BEEF-vdW gives Sr2AgZn (Pm) a calculated bandgap of 0.00 eV.
SevenNet-l3i5 (machine-learned potential) predicts that SrCa3Cu4 (P3m1) has a Hill shear modulus of 9.73 GPa, an E_VRH of 25.74 GPa, an elastic stiffness coefficient c11 of 54.69 GPa, an elastic stiffness coefficient c12 of 34.44 GPa, an elastic stiffness coefficient c13 of 11.17 GPa and an elastic stiffness coefficient c33 of 24.57 GPa.